Relaxed structures from a DFT study of the In vacancy at the P core of the perfect 60° dislocation in InP (F-43m)

They can include metastable forms and reference structures, such as a clean host or a free molecule. Learned potentials proposed many of the starting structures, and made any amorphous part.

The defect in the dipole's cell (In287P288, charge +1), relaxed in r2SCAN:
575
Lattice="19.6787 -20.5315 -0.9592 23.5939 20.5315 0.4259 0 0 16.707" pbc="T T T"
P 25.756 -0.474 -0.3
P 23.944 -3.854 -0.017
In 19.052 -3.023 -0.029
In 26.354 -2.989 -0.022
P 13.66 -0.476 -0.017
P 21.725 -7.27 0.142
In 24.129 -6.415 0.116
P 16.726 -3.962 0.069
P 31.584 -3.567 0.107
P 21.53 -17.553 0.181
In 16.816 -16.719 0.241
In 23.984 -16.676 0.169
P 24.147 -14.108 0.211
In 19.354 -13.268 0.238
In 26.592 -13.271 0.237
P 19.395 -10.712 0.248
P 26.652 -10.681 0.207
In 21.789 -9.831 0.198
In 29.08 -9.794 0.246
P 29.097 -7.182 0.164
In 16.932 -6.492 0.197
In 31.527 -6.224 0.208
P 16.966 -14.17 0.307
In 14.639 -9.922 0.321
P 14.578 -7.4 0.272
In 34.216 -2.9 0.403
In 12.336 -2.784 0.399
P 12.242 -10.723 0.499
In 9.914 -6.437 0.613
P 42.194 -0.49 0.553
In 37.485 0.417 0.592
P 7.505 -7.258 0.723
P 10.017 -3.915 0.731
P 35.011 -0.423 0.676
P 38.006 2.937 0.745
In 5.398 -2.935 0.834
In 8.708 0.315 0.907
In 33.446 4.053 0.921
In 35.855 7.29 0.86
P 6.147 -0.461 1.015
P 33.439 6.56 0.977
In 1.384 0.44 1.066
P 31.089 3.171 1.056
In 31.058 10.743 1.074
P 9.216 2.866 1.159
In 11.79 3.62 1.21
In 28.673 7.37 1.158
P 28.66 9.901 1.182
P 11.767 6.268 1.291
P 26.323 6.428 1.297
In 14.182 7.209 1.337
P 14.214 9.825 1.275
P 21.493 9.796 1.337
In 16.653 10.664 1.331
In 23.892 10.678 1.291
P 16.741 13.248 1.327
P 23.976 13.235 1.32
In 26.37 14.142 1.257
P 26.586 16.692 1.337
In 26.442 3.881 1.358
P 19.103 6.371 1.396
In 21.51 7.234 1.374
In 19.191 14.08 1.356
P 19.43 16.642 1.418
In 21.894 17.526 1.412
P 16.801 2.934 1.451
P 24.099 2.956 1.484
In 19.216 3.806 1.49
P 15.044 -0.728 1.718
P 29.316 -0.423 1.741
In 17.315 0.417 1.703
P 22.15 -0.468 1.796
In 24.518 0.425 1.753
In 22.668 -2.995 2.042
In 31.424 0.852 2.029
P 20.286 -3.867 2.085
P 27.687 -3.802 2.101
In 30.13 -2.895 2.137
P 25.384 -7.248 2.215
In 20.497 -6.42 2.223
In 27.804 -6.378 2.234
In 15.625 -3.189 2.233
P 17.949 -17.602 2.317
In 20.361 -16.678 2.269
P 20.532 -14.121 2.321
In 22.944 -13.242 2.292
P 23.001 -10.677 2.288
P 30.282 -10.726 2.344
In 18.201 -9.859 2.339
In 25.42 -9.823 2.282
P 18.124 -7.311 2.302
P 32.739 -7.165 2.319
P 13.346 -4.18 2.324
In 15.814 -13.276 2.396
P 15.82 -10.739 2.416
In 13.435 -6.662 2.406
In 35.215 -6.398 2.452
P 35.406 -3.82 2.497
In 37.926 -3.009 2.546
In 11.041 -9.906 2.599
In 41.042 0.401 2.636
P 11.029 -7.394 2.666
P 38.586 -0.504 2.67
In 6.306 -6.449 2.819
In 8.773 -3.153 2.816
In 34.058 0.669 2.805
In 36.95 3.904 2.844
P 6.39 -3.913 2.92
P 11.653 -1.146 2.934
P 37.014 6.431 2.93
P 34.557 3.152 2.987
P 2.553 -0.447 3.143
In 5.053 0.44 3.129
In 32.257 7.367 3.078
P 32.219 9.881 3.145
P 9.543 -0.708 3.155
P 5.499 2.981 3.219
In 8.008 3.756 3.237
In 29.91 4.04 3.155
P 29.867 6.549 3.232
P 8.114 6.35 3.289
In 13.01 10.741 3.347
In 27.457 10.716 3.281
P 27.505 13.254 3.334
P 13.119 2.854 3.437
P 15.448 6.353 3.445
In 10.568 7.184 3.358
In 25.111 7.269 3.388
P 17.869 9.799 3.425
P 25.079 9.819 3.372
In 20.291 10.653 3.426
P 20.386 13.219 3.44
In 22.806 14.098 3.417
In 25.488 17.577 3.447
P 27.638 3.006 3.452
In 15.556 3.764 3.542
P 22.73 6.383 3.464
In 17.87 7.222 3.476
P 23.058 16.654 3.487
P 20.488 2.955 3.601
In 22.874 3.828 3.556
In 13.589 0.325 3.654
In 20.89 0.418 3.85
In 28.071 0.497 3.789
P 18.505 -0.473 3.874
P 25.752 -0.472 3.874
P 23.938 -3.85 4.154
In 19.094 -2.986 4.17
In 26.349 -2.987 4.151
P 21.526 -17.549 4.348
In 23.974 -16.657 4.333
P 21.722 -7.268 4.316
P 29.098 -7.189 4.337
In 24.125 -6.411 4.289
P 16.785 -3.951 4.346
P 31.585 -3.57 4.284
In 12.105 -3.259 4.33
In 16.814 -16.717 4.41
P 24.141 -14.094 4.38
In 19.351 -13.267 4.414
In 26.585 -13.261 4.395
P 19.39 -10.71 4.424
P 26.65 -10.675 4.376
In 21.785 -9.83 4.372
In 29.083 -9.802 4.414
In 16.944 -6.491 4.414
In 31.528 -6.227 4.384
P 16.961 -14.166 4.472
In 14.648 -9.936 4.533
P 14.598 -7.415 4.521
In 34.219 -2.901 4.58
P 12.245 -10.729 4.665
P 42.173 -0.49 4.714
In 9.846 -6.592 4.776
In 37.49 0.418 4.766
P 7.435 -7.329 4.895
P 9.805 -4.085 4.907
P 35.016 -0.424 4.851
P 38.004 2.94 4.919
In 5.428 -2.943 5.05
In 35.856 7.284 5.033
In 33.444 4.051 5.096
P 33.438 6.557 5.15
In 1.35 0.448 5.203
P 31.087 3.166 5.229
P 6.202 -0.458 5.255
In 8.753 0.39 5.336
In 28.66 7.344 5.336
In 31.026 10.682 5.252
P 9.253 2.908 5.385
P 28.629 9.87 5.36
In 26.373 14.142 5.438
In 11.823 3.628 5.518
In 26.436 3.87 5.534
P 11.785 6.257 5.474
P 26.31 6.415 5.474
In 14.203 7.207 5.519
P 14.216 9.82 5.451
P 21.495 9.8 5.514
In 16.655 10.664 5.507
In 23.895 10.68 5.468
P 16.739 13.247 5.502
P 23.977 13.237 5.498
In 19.188 14.078 5.529
P 26.604 16.693 5.528
P 19.11 6.377 5.576
In 21.517 7.239 5.551
P 19.422 16.64 5.588
In 21.882 17.525 5.572
P 16.842 2.944 5.678
P 24.092 2.953 5.658
In 19.255 3.813 5.681
P 14.843 -0.536 5.93
P 29.311 -0.423 5.917
In 17.234 0.399 5.931
In 24.513 0.424 5.928
P 22.145 -0.47 5.967
In 22.685 -2.993 6.228
In 31.422 0.847 6.203
P 20.309 -3.86 6.276
P 27.682 -3.799 6.274
In 15.518 -3.019 6.348
In 30.127 -2.895 6.311
In 20.358 -16.681 6.441
P 25.38 -7.245 6.387
In 20.51 -6.416 6.405
In 27.801 -6.375 6.403
P 17.944 -17.598 6.491
P 20.529 -14.123 6.496
In 22.939 -13.239 6.468
P 22.996 -10.674 6.462
P 30.284 -10.724 6.516
In 18.211 -9.865 6.526
In 25.416 -9.82 6.453
P 18.142 -7.317 6.5
P 32.742 -7.167 6.494
P 13.237 -4.038 6.477
In 15.821 -13.301 6.578
P 15.84 -10.77 6.604
In 13.384 -6.571 6.586
In 35.218 -6.398 6.63
P 35.409 -3.82 6.674
In 37.932 -3.009 6.724
In 11.054 -9.938 6.774
P 11.019 -7.425 6.841
P 38.588 -0.502 6.846
In 41.044 0.403 6.812
In 6.308 -6.453 7.004
In 34.058 0.668 6.978
In 36.949 3.901 7.02
P 6.434 -3.909 7.129
In 8.847 -3.191 7.086
P 37.013 6.428 7.107
P 34.555 3.151 7.162
P 2.468 -0.444 7.29
In 4.917 0.478 7.256
In 29.909 4.029 7.332
In 32.257 7.354 7.256
P 32.222 9.867 7.321
P 5.48 3 7.379
In 7.979 3.821 7.44
P 29.866 6.538 7.409
P 8.104 6.395 7.456
In 10.568 7.189 7.54
In 13.013 10.74 7.525
In 27.452 10.714 7.46
P 27.503 13.255 7.517
P 9.71 -0.774 7.642
P 27.634 3 7.629
P 15.447 6.363 7.638
P 22.73 6.384 7.643
In 25.11 7.268 7.567
P 17.865 9.798 7.603
P 25.075 9.818 7.551
In 20.288 10.651 7.604
P 20.376 13.216 7.615
In 22.793 14.093 7.59
In 25.439 17.573 7.604
P 13.127 2.831 7.699
In 15.563 3.786 7.744
In 22.885 3.83 7.738
In 17.876 7.224 7.658
P 23.024 16.649 7.654
P 20.502 2.955 7.792
In 20.901 0.417 8.027
In 28.064 0.492 7.967
P 18.514 -0.464 8.062
P 25.742 -0.476 8.053
In 13.751 0.345 8.088
P 23.941 -3.851 8.341
In 19.072 -2.983 8.336
In 26.352 -2.99 8.333
P 16.726 -3.888 8.44
P 21.52 -17.552 8.522
In 23.965 -16.658 8.511
P 26.648 -10.662 8.548
P 21.726 -7.267 8.5
P 29.098 -7.175 8.505
In 24.129 -6.414 8.47
P 31.586 -3.566 8.457
In 16.816 -16.719 8.593
P 24.138 -14.094 8.553
In 19.354 -13.273 8.595
In 26.576 -13.246 8.579
P 19.396 -10.716 8.609
In 21.789 -9.83 8.554
In 29.078 -9.783 8.578
In 16.922 -6.445 8.568
In 31.53 -6.222 8.556
P 16.963 -14.168 8.663
In 14.648 -9.935 8.689
P 14.588 -7.408 8.657
In 12.152 -3.462 8.663
In 34.22 -2.898 8.755
P 11.607 -0.949 8.816
P 12.248 -10.733 8.853
P 42.168 -0.492 8.894
In 37.49 0.419 8.943
In 9.826 -6.705 8.966
P 35.015 -0.422 9.027
P 7.405 -7.371 9.078
P 9.816 -4.212 9.135
P 38.004 2.941 9.097
In 5.334 -2.95 9.2
In 35.859 7.28 9.214
In 33.446 4.049 9.274
P 33.44 6.555 9.331
P 5.946 -0.435 9.379
In 1.344 0.446 9.396
P 31.088 3.165 9.409
In 31.012 10.644 9.427
In 8.368 0.452 9.457
P 9.168 2.908 9.543
In 28.653 7.326 9.512
P 28.614 9.85 9.537
P 14.211 9.819 9.631
In 23.887 10.674 9.646
In 26.35 14.134 9.613
In 11.753 3.621 9.735
In 26.433 3.86 9.714
P 11.761 6.258 9.655
P 26.302 6.403 9.652
In 14.185 7.205 9.712
In 21.517 7.237 9.731
P 21.489 9.797 9.692
In 16.652 10.661 9.689
P 16.739 13.245 9.681
P 23.959 13.231 9.674
In 19.189 14.076 9.71
P 26.534 16.686 9.689
P 24.089 2.945 9.841
P 19.11 6.38 9.759
P 19.423 16.639 9.768
In 21.885 17.522 9.759
P 16.846 2.944 9.868
In 19.257 3.819 9.864
P 29.318 -0.425 10.088
In 24.5 0.415 10.11
P 22.125 -0.472 10.16
In 17.318 0.414 10.159
P 14.95 -0.519 10.299
In 22.664 -2.997 10.403
In 31.427 0.846 10.377
P 20.279 -3.858 10.45
P 27.689 -3.802 10.452
In 15.584 -3.031 10.543
In 30.132 -2.896 10.488
In 20.363 -16.687 10.623
In 22.948 -13.245 10.649
P 23.006 -10.68 10.639
In 25.423 -9.821 10.635
P 25.388 -7.247 10.566
In 20.498 -6.414 10.58
In 27.808 -6.378 10.583
P 17.949 -17.606 10.669
P 20.537 -14.13 10.674
P 30.274 -10.684 10.68
In 18.2 -9.852 10.694
P 18.121 -7.299 10.653
P 32.741 -7.155 10.669
P 13.38 -4.197 10.7
In 15.816 -13.277 10.758
P 15.821 -10.738 10.789
In 13.429 -6.705 10.796
In 35.218 -6.394 10.807
P 35.408 -3.816 10.851
In 37.929 -3.008 10.901
In 11.051 -9.955 10.971
P 11.03 -7.445 11.041
P 38.586 -0.503 11.024
In 41.043 0.398 10.994
In 6.271 -6.484 11.179
In 8.672 -3.216 11.184
P 11.433 -0.928 11.163
In 34.062 0.67 11.158
In 36.952 3.904 11.201
P 6.299 -3.948 11.279
P 34.557 3.154 11.342
P 37.015 6.432 11.291
In 32.256 7.349 11.438
P 9.304 -0.733 11.497
P 2.45 -0.442 11.493
In 4.894 0.483 11.511
In 29.91 4.029 11.512
P 32.218 9.862 11.502
P 5.459 3.004 11.562
In 7.956 3.821 11.634
P 8.092 6.402 11.63
P 29.864 6.537 11.587
In 27.44 10.697 11.639
In 10.541 7.242 11.699
In 25.104 7.258 11.746
P 25.063 9.807 11.729
In 13.011 10.755 11.7
P 27.471 13.234 11.691
P 27.638 2.998 11.807
P 15.439 6.36 11.819
P 22.724 6.374 11.823
In 17.866 7.22 11.84
P 17.865 9.796 11.784
In 20.288 10.649 11.784
P 20.378 13.215 11.796
In 22.797 14.093 11.776
P 23.032 16.649 11.843
In 25.453 17.571 11.811
P 13.073 2.911 11.908
In 15.54 3.773 11.929
In 22.876 3.82 11.92
P 20.49 2.948 11.977
In 28.074 0.49 12.139
P 25.755 -0.48 12.221
In 20.881 0.411 12.233
P 18.486 -0.467 12.315
In 13.525 0.402 12.292
P 23.941 -3.857 12.507
In 19.069 -2.987 12.535
In 26.351 -2.995 12.506
In 24.131 -6.419 12.643
P 16.734 -3.909 12.647
P 31.587 -3.565 12.637
In 12.044 -3.297 12.615
P 21.519 -17.552 12.709
In 23.967 -16.66 12.706
P 24.143 -14.095 12.739
P 26.65 -10.666 12.733
In 21.793 -9.837 12.726
P 21.728 -7.275 12.665
P 29.1 -7.178 12.69
In 16.925 -6.458 12.745
In 31.53 -6.22 12.737
In 16.819 -16.723 12.766
P 16.968 -14.173 12.828
In 19.358 -13.275 12.767
In 26.585 -13.251 12.766
P 19.398 -10.718 12.769
In 29.081 -9.788 12.769
In 14.645 -9.92 12.903
P 14.586 -7.395 12.918
In 34.222 -2.898 12.934
P 12.25 -10.731 13.048
In 9.844 -6.584 13.13
P 42.161 -0.491 13.082
In 37.494 0.417 13.124
P 7.434 -7.325 13.246
P 9.765 -4.07 13.249
P 35.018 -0.422 13.206
P 38.007 2.939 13.274
In 5.391 -2.931 13.424
In 35.859 7.282 13.4
P 6.086 -0.438 13.546
In 33.447 4.052 13.455
P 33.44 6.559 13.513
In 1.333 0.448 13.597
P 31.088 3.17 13.59
In 31.029 10.685 13.604
P 9.2 2.927 13.692
In 28.662 7.345 13.69
P 28.631 9.871 13.713
In 8.613 0.393 13.757
P 11.744 6.369 13.8
P 26.312 6.415 13.829
P 14.215 9.842 13.804
In 23.888 10.673 13.827
In 26.365 14.139 13.802
In 26.44 3.87 13.89
P 19.097 6.358 13.936
In 14.183 7.232 13.89
In 21.504 7.227 13.909
P 21.489 9.79 13.871
In 16.654 10.671 13.866
P 23.971 13.231 13.856
P 16.74 13.253 13.858
In 19.189 14.08 13.887
P 19.42 16.642 13.947
P 26.579 16.69 13.887
In 21.879 17.523 13.939
P 24.099 2.949 14.018
In 11.753 3.77 13.983
In 19.217 3.79 14.045
P 16.795 2.926 14.061
P 22.172 -0.478 14.318
P 29.314 -0.424 14.269
In 24.532 0.422 14.279
In 17.16 0.388 14.382
P 20.305 -3.875 14.619
P 27.685 -3.803 14.629
In 22.683 -3.003 14.578
In 31.424 0.849 14.553
P 25.384 -7.25 14.746
In 20.51 -6.428 14.749
In 15.454 -3.123 14.704
In 30.128 -2.895 14.666
P 14.762 -0.621 14.666
In 20.363 -16.684 14.807
In 22.949 -13.246 14.832
P 23.002 -10.68 14.82
In 25.422 -9.826 14.818
P 18.141 -7.322 14.817
P 32.742 -7.155 14.85
In 27.804 -6.38 14.764
P 17.948 -17.6 14.85
P 20.535 -14.125 14.854
In 15.823 -13.304 14.929
P 30.278 -10.694 14.876
In 18.214 -9.867 14.863
P 13.109 -3.949 14.855
P 15.845 -10.774 14.958
In 13.338 -6.472 14.956
In 35.218 -6.392 14.985
P 35.41 -3.815 15.03
In 11.048 -9.897 15.143
In 37.933 -3.007 15.083
P 11.003 -7.382 15.211
P 38.59 -0.502 15.208
In 41.048 0.401 15.184
In 34.057 0.667 15.334
In 6.335 -6.414 15.362
In 8.868 -2.98 15.408
In 36.952 3.898 15.377
P 6.493 -3.88 15.463
P 34.557 3.15 15.519
P 37.017 6.424 15.469
P 9.897 -0.68 15.608
In 32.259 7.372 15.615
P 2.494 -0.447 15.664
In 4.967 0.451 15.661
P 5.482 2.987 15.74
In 29.912 4.041 15.69
P 32.224 9.888 15.679
In 7.989 3.798 15.789
P 8.108 6.386 15.815
P 29.87 6.551 15.765
In 27.465 10.728 15.816
P 13 2.688 15.91
In 10.561 7.226 15.905
In 25.114 7.273 15.921
P 25.087 9.824 15.906
In 13.012 10.754 15.881
P 27.53 13.269 15.87
P 27.641 3.006 15.985
P 15.427 6.338 15.98
P 22.733 6.385 15.997
In 17.845 7.207 16.009
P 17.862 9.789 15.956
In 20.283 10.646 15.959
P 20.377 13.213 15.971
In 22.795 14.093 15.951
P 23.031 16.649 16.018
In 25.449 17.575 15.979
P 20.499 2.948 16.143
In 15.342 3.725 16.059
In 22.88 3.831 16.091
In 28.074 0.497 16.321
P 18.569 -0.496 16.393
In 20.932 0.414 16.367
